1. trigonal palladium(II) selenide [#164], neutral Se-on-Pd antisite (Se_Pd), cell size N_atoms = 36: DFT (PBEsol) DOS within ~0.4 eV of E_F 0.529 states/eV per atom
2. sinoite (disilicon dinitride oxide), (010) surface plane, film 8.3 angstroms in thickness: DFT (PBE) VBM depth below vacuum 6.75 eV
3. β-silver selenide (100), film 9.0 angstroms in thickness: rSCAN calculated E_g (direct) 1.555 eV [experiment: bulk Ag2Se (P212121): band gap = 0.07 eV (approximate)]
4. 3R-calcium disilicide, Ga-for-Si substitution (Ga_Si), 1 out of 32: LAK (remark: doubtful: it includes the strain energy of another functional's geometry) energy of substitution -0.07 eV
5. hexagonal Ba2CsI2P [#187], Te-for-I substitution (Te_I), 1 out of 8: SevenNet-l3i5 (machine-learned potential) energy of substitution 0.89 eV
6. face-centered cubic indium (001), film 9.2 angstroms in thickness: DFT (LDA) DOS within ~0.2 eV of E_F 0.420 states/eV per atom
7. beta-molybdenum disilicide: DFT (LDA) formation energy per atom -0.55 eV per atom [experiment: MoSi2 (I4/mmm): formation enthalpy = -31.48 kcal/mol (298 K)]
8. rhombohedral GeS4Sb2 [#160], Mg-for-Sb substitution (Mg_Sb) (site 1 of 2), 1 out of 8: rev-vdW-DF2 energy of substitution -2.53 eV